Within harmonic transition-state theory on RPBE//rev-vdW-DF2, the cleavage of adsorbed BN(C(CH₃)(NCH₃))(CH₃) into surface-bound N,N'-dimethylacetamidinate and B* on the (101̄5) face of ruthenium (Me-amd: N,N'-dimethylacetamidinate) is found to have a log10 of the forward rate coefficient in s⁻¹ at 200 °C of 3.7, a log10 of the forward rate coefficient in s⁻¹ at 300 °C of 5.3, a log10 of the forward rate coefficient in s⁻¹ at 400 °C of 6.4 and a log10 kb (s⁻¹ per site, unit coverages) at 300 °C of 6.3. the reaction SiClF* → SiF* + Cl* on Co/Si-terminated CoSi(100) was studied in harmonic transition-state theory on optB88-vdW//rev-vdW-DF2 (remark: the same calculation in rev-vdW-DF2 missed its lab check on barriers; the saddle has no imaginary mode on a rigid slab), where its log10 of the forward rate coefficient in s⁻¹ at 200 °C equals 8.8, its log10 of the forward rate coefficient in s⁻¹ at 300 °C equals 9.5, its log10 of the forward rate coefficient in s⁻¹ at 400 °C equals 10.0 and its log10 kb (s⁻¹ per site, unit coverages) at 300 °C equals 10.9.